Simulation summary

Calculations on the (010) ordered Cd₀.₂Hg₀.₈S₀.₄Se₀.₆ surface (Imm2) (8.5-Å-thick slab) with r2SCAN+D3(BJ) yield an ionization potential (IP) of 5.70 eV.